We ran LAK on r2SCAN geometries on a hydroxyl's H at interstitial H (charge +1) in amorphous InGaZnO4 generated with a cooling rate of 270 K/ps (remark: such values missed their lab check, which had only other elements; a learned potential made the glass; some sites include a lasting rearrangement of the glass) and found that its size of the quadrupole coupling C_Q of ²H (mean over the 6 sites where its O is bonded to 1 In, 1 Ga and 1 Zn) is 0.234 MHz and its size of the quadrupole coupling C_Q of ²H (mean over the 5 sites where its O is bonded to 1 In and 2 Zn) is 0.243 MHz.